First-principles data

Within SCAN, chalcopyrite GaAlN₂ (remark: doubtful: it includes the strain energy of another functional's geometry) is found to have a relative energy E_rel (reference: P4̄m2 structure) of -3.39 meV/atom.

Within r²SCAN, chalcopyrite GaAlP₂ is found to have a relative energy E_rel (reference: P4̄m2 structure) of -0.61 meV/atom.

chalcopyrite InGaP₂ was studied in HSE06 (remark: doubtful: it includes the strain energy of another functional's geometry), where its relative energy E_rel (reference: P4̄m2 structure) equals -15.01 meV/atom.

Within HSE06, chalcopyrite AgAlSe₂ in I4̄2d (remark: doubtful: it includes the strain energy of another functional's geometry) is found to have a relative energy E_rel (reference: P4̄m2 structure) of -36.31 meV/atom.